Computed values

Compound & Space group & Method & Remark & Result & measured \\
\hline
Ca$_4$Al$_6$O$_{12}$(SO$_4$) & I$\bar{4}$ & HSE06 & - & calculated band gap 6.2 eV & - \\
edgarbaileyite (Hg$_6$Si$_2$O$_7$) & - & r2SCAN shifted to the HSE06 gap & - & calculated onset above band gap 0.42 eV; onset of direct absorption at 10 per μm 3.60 eV; direct absorption at 589 nm 0.00 per μm; efficiency of an ideal solar cell 0.5 μm thick by direct absorption 5.7 % & - \\
Nb4AuB2S & P-6m2 & r²SCAN & - & mean Bader basin volume (Nb) 13.2 Å³; mean Bader basin volume (Au) 23.8 Å³; mean Bader basin volume (B) 12.3 Å³; mean Bader basin volume (S) 18.0 Å³ & - \\
zinc-blende CdS & - & GW (G₀W₀@r2SCAN) & - & calculated band gap 2.4 eV & band gap 2.4 eV (sphalerite) \\
CoNi2AgN & P4/mmm & r2SCAN with spin–orbit coupling & - & magnetic anisotropy constant 3.02 MJ/m³; magnetic anisotropy energy 1.0 meV per magnetic atom; magnetic anisotropy field 16 T; magnetic hardness parameter 4.02; bound on the energy product 47 kJ/m³; spin magnetisation 0.48 T & - \\
Rb$_2$VTe$_3$ & P$\bar{1}$ & r2SCAN+rVV10 & - & mean Bader basin volume (Rb) 30.4 Å³; mean Bader basin volume (V) 13.3 Å³; mean Bader basin volume (Te) 54.7 Å³ & - \\
ordered Sn$_{0.5}$Ge$_{0.5}$S$_2$ & C2/m & r2SCAN+rVV10 & - & elastic constant (C46) -18.6 GPa & - \\
Th7Ru3 & P63mc & r²SCAN & - & bulk modulus 78 GPa & - \\
BaAgScSe$_2$S & Cmcm & HSE06 & - & calculated least direct gap 2.19 eV; calculated band gap with spin-orbit coupling 1.82 eV & - \\
Fr$_4$PoS & P4/mmm & r2SCAN+rVV10 & - & calculated least direct gap 1.35 eV; calculated band gap with spin-orbit coupling 1.02 eV; calculated least direct gap with spin-orbit coupling 1.02 eV & - \\
CsRbKH$_3$ & P2$_1$/m & r2SCAN+rVV10 shifted to the HSE06 gap & - & refractive index at 589 nm (at 47° from c) 1.69; refractive index at 589 nm (at 36° from a) 1.69; refractive index at 589 nm (along b) 1.71 & - \\
CaLa$_2$Si$_6$ & P6/mmm & r²SCAN & - & resistivity times mean free path along worst axis 22.2 ×10⁻¹⁶ Ω m² & - \\
Ti$_5$Pd$_4$Pt & P4/mmm & r²SCAN & metallic, and in good metals electrons carry most of the heat & bulk over shear modulus 2.50; longitudinal sound speed 5.36 km/s; transverse sound speed 2.74 km/s; mean sound speed 3.07 km/s; Debye temperature 367 K; minimum lattice thermal conductivity 0.97 W/(m K) & - \\
Li$_2$MgCoCl$_6$ & R3 & r2SCAN+U & - & energy above hull 35 meV/atom; density 2.64 g/cm³ & - \\
C18H15F3O2S2 & P-1 & r2SCAN+rVV10 & - & electrons per atom (filled shells, C 2p) 2.7; band centre from the valence band top (filled shells, C 2p) -5.17 eV; electrons per atom (filled shells, H 1s) 0.6; band centre from the valence band top (filled shells, H 1s) -5.87 eV; electrons per atom (filled shells, O 2p) 4.6; band centre from the valence band top (filled shells, O 2p) -4.69 eV & - \\
Cu2CdI4 & P-42m & r2SCAN+rVV10 & - & field gradient Vzz (I) -26.6 ×10²¹ V/m²; field gradient's asymmetry (I) 0.56; quadrupole coupling size (I) 442 MHz; highest NQR line (I) 126 MHz & - \\